First-principles data

diamond cubic Si [#227], Zn$_{\mathrm{Si}}$-Ge$_{\mathrm{Si}}$ complex, charge 0, spin 1, about Cs symmetry, nucleus: Si with 4 Si at 2.36 Å, 3.83 Å from the atom with the most spin, mean of 2 alike
functional: DFT-HSE06
remark: the ground state is unsure
spin density integrated over the atom's Voronoi cell: 0.035 electrons
site-projected net spin of s character (PAW sphere): 0.002 electrons
p-projected spin magnetization within the atom's PAW sphere: 0.015 electrons
d-projected spin magnetization within the atom's PAW sphere: 0.001 electrons

pristine (110) facet of Mo, ordered monolayer of the phosphonic acid C18H39O3P (R-PO(OH)2 → RPO3H* + ½ H2, R = octadecyl), 4.09 molecules per nm², 2 per cell
functional: rev-vdW-DF2
remark: this kind of calculation missed its lab check
molecular layer thickness, taken as the vertical distance from the uncoated surface's top atom to the layer's top atom, H not counted: 19.1 Å

loss of neutral NH$_{2}$ on electron ionization of gas-phase Ir(NH$_{2}$) to leave Ir⁺ and 2 free electrons
functional: r2SCAN-D4//ωB97X-D3(BJ)
remark: not checked against measurements; a ground state's spin is unsure
thermochemical threshold E$_{th}$(0 K): 12.04 eV

amorphous InGaZnO4 with 6.9 OH per nm², reaction O-H* + O-Ta(NMe2)4* → (O)2Ta(NMe2)3* + HNMe2 (later ligand exchange; following O-H* + Ta(NMe2)5 → O-Ta(NMe2)4* + HNMe2; the grafted Ta is bonded to two O of the surface), 1.16 nm² cell
functional: rev-vdW-DF2//r2SCAN+rVV10
remark: not checked against measurements; one patch of a glass that a learned potential made
reaction energy including product desorption: 1.45 eV
reaction energy with products still adsorbed: 0.59 eV
ΔE$_{des}$ of the gaseous product: 0.86 eV

amorphous HfO2 with 6.7 OH per nm², reaction O-H* + Hf(NEtMe)4 → O-Hf(NEtMe)3* + HNEtMe (Hf(NEtMe)4 = tetrakis(ethylmethylamido)hafnium) at a full inhibitor layer of trimethoxy(propyl)silane (bound by Si(nPr)(OMe)3 + H* → SiC5H13O2* + CH4O; 2.5 per nm²), less one molecule per cell,, 1.19 nm² cell, gas at 10 Pa
functional: transition-state theory on ωB97M-V//r2SCAN+rVV10
remark: not checked against measurements; crowded by its periodic images; one patch of a glass that a learned potential made; with estimated vibrations
base-10 logarithm of the per-site net rate in s⁻¹ at 150 °C, assuming no competing reactions: -8.5
base-10 logarithm of the per-site net rate in s⁻¹ at 250 °C, assuming no competing reactions: -8.1
base-10 logarithm of the per-site net rate in s⁻¹ at 350 °C, assuming no competing reactions: -7.9

Sb-substituted Cu(100) (one host atom replaced in the top layer)
functional: BEEF-vdW on rescaled rev-vdW-DF2 geometries
remark: the same calculation in rev-vdW-DF2 missed its lab check on pure metals
substitutional impurity formation energy (μ_Sb set by gaseous SbH$_{3}$ minus 3/2 H$_{2}$, μ_Cu by bulk solid Cu): -2.20 eV
segregation energy relative to the equivalent site 5.4 Å below the surface (negative if this site is favored): -1.34 eV

amorphous oxide with a metal composition of In:Ga:Zn = 3:1:2, O atom (bonded to 1 In and 2 Zn at 1.87 to 2.00 Å), defect-free, quenched sample 5
functional: HSE06 on r2SCAN geometries
remark: such values missed their lab check; a learned potential made the glass
¹⁷O C_Q: 4.21 MHz

Sn$_{2}$Cu$_{2}$Sr [#12], r2SCAN structure, axes b < c < a
functional: r2SCAN+SOC
resistivity-mean free path product ρλ in the constant-λ approximation (from the orientationally averaged conductivity): 16.0 ×10⁻¹⁶ Ω m²